First-principles data

## Si vacancy with added H near the interface of nitrided SiO2 on 4H-SiC(11-20), 2.2 Å from interface 1, 4H-SiC side
TASK results
remark: one site in one model; the same calculation in HSE06 missed its lab check
position of the -1/-2 charge transition level relative to the valence-band maximum of 4H-SiC: 1.91 eV
position of the -2/-3 charge transition level relative to the valence-band maximum of 4H-SiC: 2.49 eV